Simulation summary

## Ni segregated at the Σ5 (210)[001] symmetric tilt grain boundary in fcc Rh, optimal segregation site, A = 0.81 nm² per solute atom
r2SCAN meta-GGA results
distance from the Ni solute to the nearest Rh atom: 2.33 angstrom
Q_Bader(Ni solute): 0.21 e
Hirshfeld magnetic moment of the nickel solute: 0.76 μ_B
Voronoi volume of the Ni solute: 13.7 Å3